Calculated properties

YIr₆Ge₃Si [P-6m2, hexagonal], neutral iridium monovacancy (12-fold site), supercell of 33 atoms; r²SCAN+D3(BJ)+SOC; density of states within about 0.4 eV of the Fermi level: 0.350 states/eV per atom
CaSb₃ [C2/m, monoclinic], neutral antimony self-interstitial, supercell of 32 atoms; r²SCAN+rVV10+SOC; density of states within about 0.4 eV of the Fermi level: 0.268 states/eV per atom
WVO₄ [P-42₁m, tetragonal], niobium replacing tungsten, dopant: Nb, 12.5%; DFT-PBEsol; density of states within about 0.4 eV of the Fermi level: 0.405 states/eV per atom; spin polarisation near the Fermi level: 5.46 %; largest spin moment on one atom: 1.202 μB
BaRhPt₂Ga₄ [R-3m, rhombohedral], neutral rhodium monovacancy, supercell of 32 atoms; DFT-PBEsol; density of states within about 0.4 eV of the Fermi level: 0.416 states/eV per atom